First-principles data

PET-OMat-S (machine-learned potential) run on Mo1 Pt4 [I4/m] finished: elastic constant C44 = 136.7 GPa, Poisson's ratio (Hill average) = 0.328, longitudinal speed of sound in a polycrystal = 4.560 km/s, transverse speed of sound in a polycrystal = 2.307 km/s, elastic Debye temperature = 309.1 K
PBEsol run on Cd2 S3 Se1 Sn2 [R3m] finished: elastic constant C44 = 35.38 GPa, Poisson's ratio (Hill average) = 0.320, longitudinal speed of sound in a polycrystal = 4.252 km/s, transverse speed of sound in a polycrystal = 2.189 km/s, elastic Debye temperature = 259.4 K
PBEsol run on As1 Mg2 Na2 Sb1 [P4/nmm], periodic 2/2 multilayer finished: elastic constant C44 = 14.29 GPa, Poisson's ratio (Hill average) = 0.260, longitudinal speed of sound in a polycrystal = 4.152 km/s, transverse speed of sound in a polycrystal = 2.364 km/s, elastic Debye temperature = 267.9 K
MACE-MPA-0 (machine-learned potential) run on Cs1 In1 O2 [R-3m] finished: elastic constant C44 = 29.23 GPa, Poisson's ratio (Hill average) = 0.290, longitudinal speed of sound in a polycrystal = 4.467 km/s, transverse speed of sound in a polycrystal = 2.428 km/s, elastic Debye temperature = 309.3 K
PET-OMat-S (machine-learned potential) run on ordered AlP0.6Sb0.4 [R3m] finished: elastic constant C44 = 30.50 GPa, Poisson's ratio (Hill average) = 0.270, Vickers hardness (empirical estimate) = 5.175 GPa, longitudinal speed of sound in a polycrystal = 5.812 km/s, transverse speed of sound in a polycrystal = 3.261 km/s, elastic Debye temperature = 373.1 K
GFN1-xTB (tight binding) run on B4P2AsSb [P3m1] finished: elastic constant C44 = 92.17 GPa, Poisson's ratio (Hill average) = 0.189, Vickers hardness (empirical estimate) = 17.66 GPa, longitudinal speed of sound in a polycrystal = 8.068 km/s, transverse speed of sound in a polycrystal = 4.996 km/s, elastic Debye temperature = 691.1 K
PET-OMat-S (machine-learned potential) run on Al10 Ta1 W1 [P312] finished: elastic constant C44 = 104.2 GPa, Poisson's ratio (Hill average) = 0.183, longitudinal speed of sound in a polycrystal = 6.468 km/s, transverse speed of sound in a polycrystal = 4.028 km/s, elastic Debye temperature = 526.2 K
PET-MAD-S 1.6 (machine-learned potential) run on ordered In0.5Al1.5O3 [R-3] finished: elastic constant C44 = 80.55 GPa, Poisson's ratio (Hill average) = 0.254, longitudinal speed of sound in a polycrystal = 8.487 km/s, transverse speed of sound in a polycrystal = 4.877 km/s, elastic Debye temperature = 747.5 K